Calculated properties

| Compound | System | Theory | Remark | Result |
|---|---|---|---|---|
| O interstitial close to the Ge(001)/Al2O3 interface | 0.5 Å into the Ge from interface 2, the lower (001) face of Ge against Al2O3, bonded to 3 Ge at charge 0, bonded to 1 Al + 2 Ge at charge -2 | HISS | one site in one model; one charge is only metastable; includes a wider rearrangement of the stack; the defect moves or rebonds away from this site; not converged with the cell's size; the same calculation in HSE06 missed its lab check | transition level above valence band of Ge (0/-1) 1.09 eV |
| Sb-substituted Ge dangling-bond site (two Ge and one O back-bonds) near the HfO2/Ge(001) interface | interface 2 (lower Ge(001) face in contact with HfO2), 0.3 Å into the Ge | HSE06 | one site in one model; one charge is only metastable; this method missed its lab check | transition level above valence band of Ge (0/-1) 0.77 eV |
| Ge dangling bond back-bonded to three Ge atoms near the GeO2/Ge(110) interface | 0.9 Å from interface 1 on the Ge side | HISS | one site in one model; the same calculation in HSE06 failed its lab check on Si and SiC | transition level above valence band of Ge (0/-1) 0.39 eV |
| a Ge vacancy near the interface of SiO2 on Ge(001) | 7.7 Å into the Ge from interface 1, at a site bonded to 4 Ge | TASK | one site in one model; one charge is only metastable; not converged with the cell's size; the same calculation in HSE06 missed its lab check | transition level above valence band of Ge (+1/0) -0.36 eV; transition level above valence band of Ge (0/-1) -0.08 eV; transition level above valence band of Ge (-3/-4) 0.99 eV |